Calculated properties

Calculations on CdP2 [R3m] with r²SCAN+rVV10 yield a heat of formation of 0.12 eV/atom.
Calculations on L10 PtNi [P4/mmm] with DFT-PBEsol yield a net magnetization of 0.50 μB per atom. When PtNi (disordered, Fm-3m) is measured, the saturation moment per atom is 0.25 μB (disordered, vibrating sample magnetometer).